With ωB97M-V//ωB97X-D3(BJ), we obtain for gaseous Ti(CH3CH(CH3)O)3(CH3C(CH3)O) a ground-state spin multiplicity of 2. Calculations on gaseous Co(EtCp)2 with ωB97M-V//ωB97X-D3(BJ) yield a ground-state spin multiplicity of 2.